{"formula": "RuIr₃ (101̄0)", "sg": "P6₃/mmc", "case": "film 9.4 angstroms in thickness", "xc": "SG4", "work function Φ [eV]": 5.41}
{"formula": "BaSrMg₂Si₂", "sg": "P4mm", "xc": "AM05", "D(E) averaged from about 0.4 eV below to about 0.4 eV above EF [states/eV per atom]": 0.173}
{"formula": "Zr₂Ti₄TaMoGe₄", "sg": "I4mm", "xc": "r2SCAN meta-GGA", "theoretical band gap [eV]": 0.00}
{"formula": "In₄Au₃SnBi", "sg": "P3m1", "case": "zinc at the indium position (site 4 of 4), site fraction 1/16", "xc": "rev-vdW-DF2", "remark": "doubtful: it includes the strain energy of another functional's geometry", "substitutional energy [eV]": 0.24}
{"formula": "LaSc₂In₃ (1 1 0)", "sg": "P4/mmm", "case": "film 10.2 angstroms in thickness", "xc": "optB88-vdW", "theoretical band gap [eV]": 0.00}
{"formula": "Cs₂MgPb", "sg": "Cmcm", "case": "neutral lead-site vacancy, supercell of 32 atoms", "xc": "MS1", "remark": "doubtful: the moment doesn't fit the electron count, so bands are partly filled on this k-mesh", "theoretical gap between the highest occupied and lowest unoccupied levels [eV]": 0.000}
{"formula": "MgZn2S2Te", "sg": "Imm2", "case": "(100) surface, 4.0 Å film", "xc": "DFT-LDA", "valence band maximum below the vacuum level [eV]": 5.63}
{"formula": "CuAgCr₂Sn₂Se₈", "sg": "Imm2", "xc": "r2SCAN meta-GGA", "V/N [Å³/atom]": 23.0}
{"formula": "Sc₂Ga₃Al₃N₈", "sg": "Pm", "case": "neutral nitrogen-site vacancy (next to 1 Al and 3 Sc), supercell of 32 atoms", "xc": "r2SCAN meta-GGA", "remark": "doubtful: two programs disagree under PBEsol", "theoretical largest energy gap near the Fermi level [eV]": 0.846, "theoretical gap between the highest occupied and lowest unoccupied levels [eV]": 0.579}
{"formula": "Fe6AlGe", "sg": "P-6m2", "xc": "vdW-DF-cx", "D(E) averaged from about 0.4 eV below to about 0.4 eV above EF [states/eV per atom]": 0.785, "spin polarisation in the vicinity of the Fermi level [%]": -26.62, "maximum local spin moment [μB]": 2.226}
{"formula": "Mn6Ge2P", "sg": "P-62m", "case": "In substituting for Ge, 1 in 6", "xc": "PBEsol+DMFT", "largest lasting magnetic moment of any d shell in the paramagnetic regime [μB]": 2.723, "largest instantaneous d-electron local moment [μB]": 3.080}
{"formula": "Sb₄SeTe₅", "case": "neutral antimony on the tellurium site (site 1 of 3) in a sheet, 20-atom cell, μi = μi(pure element)", "xc": "DFT (PBEsol)", "ΔEf [eV]": 0.91}
{"formula": "La₆NSe₃S₂", "sg": "C2/m", "xc": "DFT-LDA", "D(E) averaged from about 0.4 eV below to about 0.4 eV above EF [states/eV per atom]": 0.384}
{"formula": "Pd₃Sb₂ (0 1 0)", "sg": "Ibam", "case": "film 5.4 angstroms in thickness", "xc": "r²SCAN+rVV10", "surface energy γ [J m-2]": 0.86}
{"formula": "Rh₄NiZn", "sg": "C2/m", "xc": "DFT-LDA", "D(E) averaged from about 0.2 eV below to about 0.2 eV above EF [states/eV per atom]": 1.481}
{"formula": "La₂RuNi₃Si₄", "sg": "P4̄m2", "case": "copper at the nickel position (4-fold site), 16.7% Cu-doped", "xc": "DFT-LDA", "D(E) averaged from about 0.4 eV below to about 0.4 eV above EF [states/eV per atom]": 0.530}
{"formula": "Cs2PbGeSb2", "sg": "Cm", "xc": "PET-MAD-S 1.6+D3(BJ) (machine-learned potential)", "transverse sound velocity vt of the polycrystalline aggregate [km s⁻¹]": 1.556, "θD^el [K]": 151.4}
{"formula": "La₂NiGa₆ (1 1 0)", "sg": "Fm3̄m", "case": "film 6.2 angstroms in thickness", "xc": "DFT (PBEsol)", "D(E) averaged from about 0.2 eV below to about 0.2 eV above EF [states/eV per atom]": 0.714}
{"formula": "HfTa₃C₃", "sg": "R3m", "case": "niobium at the tantalum position (site 3 of 3), site fraction 1/12", "xc": "r²SCAN+SOC", "D(E) averaged from about 0.4 eV below to about 0.4 eV above EF [states/eV per atom]": 0.370}
{"formula": "Mg₂CdZnO₄", "sg": "Pm", "case": "neutral magnesium on the cadmium site (site 2 of 2), 32-atom cell, μi = μi(pure element)", "xc": "MACE-MPA-0 (machine-learned potential)", "ΔEf [eV]": -3.38}
{"formula": "Fe₃Sn", "sg": "Fm3̄m", "xc": "DFT (PBEsol)", "bulk modulus B [GPa]": 172}
{"formula": "Cd₄LaLi", "sg": "Pmma", "xc": "PET-OMAD-S (machine-learned potential)", "bulk modulus B [GPa]": 47}
{"formula": "Sr₂TlSbO₆", "sg": "R3̄", "xc": "HSE06 hybrid DFT", "theoretical largest energy gap near the Fermi level [eV]": 2.409, "theoretical gap between the highest occupied and lowest unoccupied levels [eV]": 2.409}
{"formula": "MgNb₂Ir₂ (1 0 0)", "sg": "P4/mbm", "case": "film 11.5 angstroms in thickness", "xc": "DFT (PBEsol)", "D(E) averaged from about 0.2 eV below to about 0.2 eV above EF [states/eV per atom]": 0.980}